DFT results

| Crystal | System | Method | Remark | Principal ²⁷Al hyperfine coupling of smallest magnitude [MHz] | Intermediate-magnitude principal value of the ²⁷Al hyperfine tensor [MHz] | Aluminum-27 A-tensor principal value with the largest magnitude [MHz] |
|---|---|---|---|---|---|---|
| corundum (alumina) | vacancy-germanium pair (V_O–Ge_Al), charge 0, spin 1/2, about C1 symmetry, nucleus: Al with 5 O at 1.82 to 1.98 Å, 3.18 Å from the atom with the most spin | HSE06 | the isotropic part lacks core polarization | 96.2 | 96.4 | 122 |
| aluminum nitride (AlN) | substitutional phosphorus on the aluminum site (P_Al), charge -3, spin 1/2, about C1 symmetry, nucleus: Al with 4 N at 1.85 to 1.90 Å, 4.67 Å from the atom with the most spin | HSE06 | this charge is never the stable one; the isotropic part lacks core polarization | 10.8 | 11.0 | 14.3 |